With PBEsol on r2SCAN geometries, we obtain for Pd dissolved in iridium silicide IrSi (Pnma, #62) (Δμi ≤ 0 and vacancy E_f ≥ 0 as the only bounds on the rich limits, no limits from other compounds) (remark: not checked against measurements) an activation energy for interstitial diffusion at equilibrium under Ir-rich conditions, referenced to the most stable site of 3.28 eV and an activation energy for interstitial diffusion at equilibrium under Si-rich conditions, referenced to the most stable site of 4.74 eV.